First-principles data

monoclinic CsY8Zr2Co2Ni6Bi8Te4 (Pm) | r²SCAN+rVV10 | enthalpy of formation: -0.87 eV/atom
tetragonal Ba3VSe5 (I4/mcm) | r²SCAN+rVV10 | calculated bandgap: 0.10 eV
Cs2RbAl2AsSe3 (P21/m) | G₀W₀@r²SCAN | calculated E_g^G₀W₀: 3.19 eV
cubic Sr3GeO5 (Pa-3) | r²SCAN+rVV10 | surface energy γ of the lowest-energy face in its most stable termination: 1.12 J m⁻²
tetragonal KIn6As5Te2 (P-4m2) | r2SCAN | total magnetic moment per atom: 0.00 Bohr magnetons per atom
cubic Mn2Sc3AlO8 (P4332) | r²SCAN+U | largest atom-resolved magnetic moment: 4.10 Bohr magnetons | J_s: 0.00 T | energy advantage of parallel spin alignment over the best alternative arrangement: -9 meV per magnetic atom
rhombohedral NiPdF6 (R-3) | r²SCAN+U | enthalpy of formation: -1.80 eV/atom
rhombohedral SrLaAlTiO6 (R3) | HSE06 | enthalpy of formation: -3.35 eV/atom
tetragonal ordered Sn0.1Si0.9 (I-4m2) | r²SCAN+rVV10 | enthalpy of formation: 0.06 eV/atom
monoclinic SbP9 (P21/m) | HSE06 | calculated bandgap: 1.63 eV
rhombohedral Zn8Al7SbAs8S8 (R3m) | r2SCAN | enthalpy of formation: -0.70 eV/atom
monoclinic magnesium metagermanate (C2/m), (100) face | PBEsol | ionization potential: 7.91 eV